First-principles data

| crystal | case | method | QB(Cs) [e] | atomic moment of cesium by Hirshfeld analysis [Bohr magnetons] | net magnetic moment (spin) [Bohr magnetons] | distance of closest approach between Cs and N atoms [angstrom] | distance of closest approach between Cs and B atoms [angstrom] |
|---|---|---|---|---|---|---|---|
| Cs single atom + 21.8° 5/7 tilt GB (N-N bonds) in free-standing h-BN monolayer | adsorbed from above | r2SCAN+rVV10 | 0.22 | 0.69 | 1 | 3.41 | 3.65 |